Simulation summary

DFT (PBEsol) run on Mg₃NiPd₂Ga₃ in P6̄2m, no. 189 (remark: doubtful: the cell and its end members may not have kept one structure) finished: MgPdGa–MgNiGa mixing energy (P6̄2m endmembers as reference) = -21.31 meV/atom